First-principles data

Formula & Method & Remark & Length of the breaking Si-F bond in the transition state [Å] & Magnitude of the imaginary vibrational wavenumber at the saddle point, slab kept rigid [cm⁻¹] & net charge on the adsorbate at the saddle point (Bader partitioning) [e] & ΔE$_{ZPE}$‡ for the forward reaction [eV] \\
\hline
SiF$_{2}$I* dissociation to SiFI* + F* on the Ti$_{5}$Si$_{3}$(0001) surface exposing both Si and Ti & rev-vdW-DF2 & the program warned about an electronic state; the barrier may be too low, as DFT didn't follow the whole path & 2.45 & 87 & -1.17 & -0.03 \\
elementary step *SiFCH3 → *SiCH3 + *F on the Ni/Si-terminated (010) facet of NiSi in the cell setting with b < a < c & rev-vdW-DF2 & - & 1.72 & 61 & 0.05 & -0.01 \\